HSE06 on r2SCAN geometries gives a Zn atom (with a share of the trapped electrons; neighbours O at 1.92, 1.97 and 2.01 Å; nearest metal In at 2.70 Å; 4.62 Å from the defect) at interstitial H (charge -1; as a hydroxyl; nearest metals In at 2.5 Å, In at 2.7 Å, Ga at 2.9 Å, In at 3.0 Å and Ga at 3.0 Å) in low-density amorphous structure of InGaZnO4 at 5.53 grams per cubic centimetre (remark: such values missed their lab check; a learned potential made the glass; it may ionize in a larger cell; metals trap two of the electrons, and in HSE06 such forms are almost never as stable as charge +1) a ⁶⁷Zn C_Q of 18.4 MHz and an EFG asymmetry parameter η of 0.46.
r²SCAN gives a Zn atom (bonded to 4 O; 2.75 Å from the defect) at an O vacancy (charge 0; the missing O was bonded to 2 In and 1 Zn; nearest metals In at 1.3 Å, In at 2.2 Å, Zn at 2.8 Å, Ga at 3.2 Å and In at 3.5 Å) in amorphous mixed oxide of indium, gallium and zinc in the atomic proportions 3:1:1 (remark: such values missed their lab check; a learned potential made the glass; includes a lasting rearrangement of the glass) a ⁶⁷Zn C_Q of -27.4 MHz and an EFG asymmetry parameter η of 0.24.
r²SCAN predicts that a Zn atom (bonded to 5 O at 2.00 to 2.19 Å) in amorphous mixed oxide of indium, gallium and zinc in the atomic proportions 3:1:2 (no defects, quench #4) (remark: such values missed their lab check; a learned potential made the glass) has a ⁶⁷Zn C_Q of 13.5 MHz and an EFG asymmetry parameter η of 0.52.
LAK on r2SCAN geometries gives a Zn atom (bonded to 4 O; 3.55 Å from the defect) at an O vacancy holding one H (charge +1; as H on metal; the missing O was bonded to 4 Zn; nearest metals Zn at 2.0 Å, Zn at 2.0 Å, Zn at 2.0 Å, Zn at 3.0 Å and Zn at 3.4 Å) in amorphous mixed oxide of indium, gallium and zinc in the atomic proportions 1:1:4 (remark: such values missed their lab check; a learned potential made the glass) a ⁶⁷Zn C_Q of 24.6 MHz.
r2SCAN with semicore states gives a Zn atom (bonded to 4 O at 1.91 to 2.10 Å) (the higher in coupling of 2 such) in amorphous mixed oxide of indium, gallium and zinc in the atomic proportions 5:1:6 (no defects, quench #3) (remark: such values missed their lab check; a learned potential made the glass) a ⁶⁷Zn C_Q of 26.7 MHz.
r²SCAN gives a Zn atom (bonded to 4 O; 3.64 Å from the defect) at an O vacancy (charge 0; the missing O was bonded to 2 In and 1 Zn; nearest metals Zn at 1.7 Å, In at 1.7 Å, In at 2.1 Å, In at 3.2 Å and In at 3.4 Å) in amorphous oxide of In and Zn in the atomic ratio 1:1 (remark: such values missed their lab check; a learned potential made the glass) a ⁶⁷Zn C_Q of -15.7 MHz and an EFG asymmetry parameter η of 0.55.
HSE06 on r2SCAN geometries predicts that a Zn atom (bonded to 4 O; 3.55 Å from the defect) at an O vacancy (charge 0; the missing O was bonded to 2 In and 2 Zn; nearest metals In at 1.7 Å, Zn at 2.3 Å, In at 2.5 Å, Zn at 2.6 Å and Zn at 3.1 Å) in amorphous oxide of In and Zn in the atomic ratio 1:3 (remark: such values missed their lab check; a learned potential made the glass; it may ionize in a larger cell; includes a lasting rearrangement of the glass; the sign means little, as η is near 1) has a ⁶⁷Zn C_Q of 6.8 MHz.
HSE06 on r2SCAN geometries predicts that a Zn atom (bonded to 3 O; to 4 O without the defect; 3.45 Å from the defect) at interstitial H (charge -1; as a hydroxyl; nearest metals Zn at 2.4 Å, Zn at 2.4 Å, In at 2.6 Å, Zn at 2.7 Å and Zn at 2.7 Å) in amorphous In-Ga-Zn oxide (In:Ga:Zn = 1:3:6) (remark: such values missed their lab check; a learned potential made the glass; metals trap two of the electrons, and in HSE06 such forms are almost never as stable as charge +1) has a ⁶⁷Zn C_Q of 14.5 MHz.
r2SCAN with semicore states predicts that a Zn atom (bonded to 4 O at 1.91 to 1.98 Å) in amorphous oxide of In and Zn in the atomic ratio 1:2 (no defects, quench #1) (remark: such values missed their lab check; a learned potential made the glass) has a ⁶⁷Zn C_Q of 13.9 MHz.
LAK on r2SCAN geometries gives a Zn atom (bonded to 5 O; to 4 O without the defect; 2.05 Å from the defect) at an O vacancy (charge +2; the missing O was bonded to 1 In and 3 Zn; nearest metals Zn at 2.0 Å, Zn at 2.0 Å, Zn at 2.3 Å, In at 2.4 Å and In at 3.3 Å) in amorphous mixed oxide of indium, gallium and zinc in the atomic proportions 1:1:2 (remark: such values missed their lab check; a learned potential made the glass; includes a lasting rearrangement of the glass; the sign means little, as η is near 1) a ⁶⁷Zn C_Q of -14.7 MHz.
r2SCAN with semicore states gives a Zn atom (bonded to 4 O at 1.94 to 2.05 Å) in amorphous mixed oxide of indium, gallium and zinc in the atomic proportions 2:1:2 (no defects, quench #4) (remark: such values missed their lab check; a learned potential made the glass) a ⁶⁷Zn C_Q of 15.1 MHz.
r²SCAN gives a Zn atom (bonded to 5 O at 1.90 to 2.30 Å) in amorphous mixed oxide of indium, gallium and zinc in the atomic proportions 1:2:1 (no defects, quench #2) (remark: such values missed their lab check; a learned potential made the glass) a ⁶⁷Zn C_Q of -27.6 MHz and an EFG asymmetry parameter η of 0.12.